Computed values

According to PBEsol on r²SCAN geometries, La on W's site in amorphous WSi2 (mean over sites) (remark: not checked against measurements; a learned potential made the glass; only 2 sites gave a value; sites were chosen for an easy hop of the host's atom) has a barrier to hop into a neighbouring W vacancy of 0.96 eV.
At the RPBE on r²SCAN geometries level, Li_W in a-W2C (mean over sites) (remark: not checked against measurements; a learned potential made the glass; only 1 site gave a value; sites were chosen for an easy hop of the host's atom) shows a barrier to hop into a neighbouring W vacancy of 0.19 eV and an activation energy of the vacancy hop relative to W's own (barrier difference less binding) of 0.23 eV.